First-principles data

Cl substituting for Si at the coincidence interface of tetragonal MoSi$_{2}$(110) with TiN(001), interfacial solute density of one atom per 1.06 nm², 6:12 surface cells in coincidence at 1.7°, TiN side strained by 2.7% and -3.8% | DFT-r2SCAN (remark: not checked against measurements; an idealized interface, with no sites tried inside the TiN) | lowest segregation energy, referenced to a substitutional site in bulk MoSi$_{2}$ (negative values favour segregation) -2.75 eV